Calculated properties

formula; system; theory; remark; log10 uptake-rate ratio, Mo(110) over SiOCH, at 150 °C (lower bound); log10 uptake-rate ratio, Mo(110) over SiOCH, at 250 °C (lower bound); log10 uptake-rate ratio, Mo(110) over SiOCH, at 350 °C (lower bound); upper limit of the common logarithm of the uptake rate on Mo(110) divided by that on SiOCH, 150 °C; upper limit of the common logarithm of the uptake rate on Mo(110) divided by that on SiOCH, 250 °C; upper limit of the common logarithm of the uptake rate on Mo(110) divided by that on SiOCH, 350 °C
bare Mo(110) against SiOCH (modelled by methylated amorphous SiO2 with 2.8 Si-CH3 and 1.4 OH per nm²); "initial uptake of bis(ethylcyclopentadienyl)ruthenium after the inhibitor aniline (100 Pa; a full layer wherever it stays), under 10 Pa of precursor"; transition-state theory on rev-vdW-DF2//r2SCAN+rVV10 (no better than guessing on published processes); "this method missed its lab check on sticking probabilities; first steps on ideal surfaces, not a film's selectivity; one patch of a glass that a learned potential made; the limits are for a further step that takes 1 s or no time; the slab may have a lower form; this approach missed its lab check on selectivity; uptake on SiOCH is rough"; -17.5; -12.9; -11.5; -3.3; -3.7; -3.8